DFT results

Compound & Symmetry & Case & Method & Remark & Result & experimental value \\
\hline
ZrTiSe4 & P2/m & - & DFT (LDA) & doubtful: it includes the strain energy of another functional's geometry & E_form -1.2 eV atom⁻¹ & - \\
TaSSe & P21/m & sheet, number of layers: 3 & r2SCAN+D3(BJ) & - & electronic density of states near the Fermi level (within about 0.2 eV) 0.457 states/eV per atom & - \\
GeSi5 & Imm2 & neutral Ge vacancy, supercell size: 30 atoms, chemical potential limit: Si-rich & DFT-PBEsol & - & energy of formation 3.5 eV & - \\
Bi3SbSeSTe4 & - & neutral Sb on the Bi site (next to 1 Se and 5 Te) in a sheet, 20-atom supercell & r2SCAN+rVV10 & doubtful & VBM depth below vacuum 5.3 eV & - \\
BiScSeTe2 & - & neutral Te vacancy (next to 1 Bi and 2 Sc) in a sheet, 20-atom supercell & hybrid DFT (HSE06) & doubtful & calculated max. energy gap near EF 0.644 eV & - \\
β-Si3N4 & P63/m & neutral N vacancy (site 2 of 2), 28-atom cell, Si-rich & PBE+D3 & doubtful: it includes the strain energy of another functional's geometry & energy of formation 3.4 eV & - \\
manganese monosulfide (MnS) & Cmc21 & - & hybrid DFT (HSE06) & - & calculated max. energy gap near EF 3.709 eV; calculated E_LUMO − E_HOMO 3.709 eV; maximum site-projected spin moment 4.209 Bohr magnetons & MnS (α, Fm-3m): ordered moment = 5 μB (for Mn, low temperature, neutron diffraction) \\
Zn2SiO4 & Pbam & (010) surface, 14.0 Å film & PBE0 & - & calculated band gap 4.6 eV & bulk Zn2SiO4 (willemite, R-3): band gap = 5.4 eV \\
TiW2 & Fmmm & - & PET-MAD-S 1.6 (machine-learned potential) & - & E_form -0.1 eV atom⁻¹ & - \\
Ca4P2O & I4/mmm & (100) surface, 9.0 Å film & PBEsol0 & - & calculated smallest direct gap 2.048 eV & - \\
Hf4CN2 & I-4m2 & (100)-oriented surface, 11.3 Å thick & PET-OMAD-S (machine-learned potential) & - & surface energy per unit area 1.6 J/m2 & - \\
Cu2SeBr & R3m & (11-20)-oriented surface, 5.8 Å thick & MACE-MPA-0 (machine-learned potential) & - & surface energy per unit area 0.2 J/m2 & - \\
Mg2VBr6 & P-31m & - & DFT (r2SCAN) & - & cell parameter a 6.620 Å; cell length c 6.019 Å & - \\
CuPt-ordered In2AsSb & - & - & DFT (r2SCAN) & - & mean atomic volume 32 A^3/atom & - \\
TaWMoN3 & R3 & neutral interstitial C, 24-atom host supercell, chemical potentials taken from the elemental phases & DFT (r2SCAN) & doubtful & energy of formation 3.8 eV & - \\
Si6Ge5Sn & P1 & neutral Si vacancy (site 4 of 6), 24-atom host supercell, chemical potentials taken from the elemental phases & MACE-MPA-0 (machine-learned potential) & - & energy of formation 1.3 eV & - \\